DFT results

HgTaPd [P4/nmm]
functional: DFT (PBEsol)
density of states within about 0.2 eV of the Fermi energy: 0.433 states/eV per atom

Y6InSnC2 [Fm-3m], on the lattice of Y6SnGeC2
functional: r2SCAN+SOC
density of states within about 0.2 eV of the Fermi energy: 0.287 states/eV per atom

Ta5Pd2 [I4/mmm], (001) in-plane biaxial strain of +0.8%
functional: r2SCAN meta-GGA
density of states within about 0.2 eV of the Fermi energy: 0.815 states/eV per atom
energy difference ΔE with respect to the unstrained lattice: 1.868 meV/atom
mean in-plane stress (negative in compression): 2.040 GPa

La4Ag2O [I4/mmm], lattice parameters set to La4Cu2O values
functional: HSE06 hybrid DFT
density of states within about 0.2 eV of the Fermi energy: 0.518 states/eV per atom

C15 LaIr2
functional: r2SCAN meta-GGA
density of states within about 0.2 eV of the Fermi energy: 0.493 states/eV per atom

Ba2As [I4/mmm], +3% (100) biaxial strain, out-of-plane dimension fixed
functional: DFT (PBEsol)
density of states within about 0.2 eV of the Fermi energy: 0.649 states/eV per atom
energy difference ΔE with respect to the unstrained lattice: 15.96 meV/atom
mean in-plane stress (negative in compression): 2.189 GPa

Sr2Au [Cmce], lattice parameters set to Ba2Au values
functional: TPSS
density of states within about 0.2 eV of the Fermi energy: 0.783 states/eV per atom

Ga2NAs [P3m1], (0001) in-plane biaxial strain of -0.5%
functional: HSE06 hybrid DFT
density of states within about 0.2 eV of the Fermi energy: 0.095 states/eV per atom
energy difference ΔE with respect to the unstrained lattice: 0.568 meV/atom
mean in-plane stress (negative in compression): -1.067 GPa